| Crystal | Symmetry | Method | Bulk modulus K [GPa] |
|---|---|---|---|
| Gd1 K1 S1 Se1 | P2/m, No. 10 | SevenNet-l3i5+D3(BJ) (machine-learned potential) | 42 |
| Ag1 Pt4 Zn3 | I4/mmm, No. 139 | SevenNet-l3i5 (machine-learned potential) | 181 |